We ran r²SCAN+rVV10 on a nanosheet of Pt3TeS4Se (space group R3) (2 layers) and found that its cleaving energy is 0.46 J m-2. We ran r²SCAN+D3(BJ) on a nanosheet of NpSe3 (space group P2_1/m) (2 layers) and found that its cleaving energy is 0.36 J m-2.